DFT results

r2SCAN+rVV10, without spin-orbit coupling, over all directions predicts that Li$_2$CdSnS$_4$ (No. 31) has an electron band mass of 0.30 mₑ.

r2SCAN+rVV10 predicts that CaIn$_2$O$_4$ (No. 227) has an electron band mass of 0.32 mₑ.

r2SCAN+U, without spin-orbit coupling, over all directions predicts that NdFeO$_3$ (No. 62) has an electron band mass of 5.07 mₑ.

r2SCAN, over all directions gives HgP$_2$ (No. 194) an electron band mass of 0.23 mₑ.

r2SCAN, without spin-orbit coupling, over all directions predicts that ZnIn$_2$GeN$_4$ (No. 7) has an electron band mass of 0.11 mₑ.

HSE06 with spin-orbit coupling where it matters, over all directions predicts that cubic perovskite PbTiO$_3$ has an electron band mass of 0.73 mₑ.

r2SCAN+rVV10 predicts that ZnMnO3 (R-3) has an electron band mass of 2.36 mₑ.

r²SCAN gives InNbO3 (C2/m) an electron band mass of 2.48 mₑ.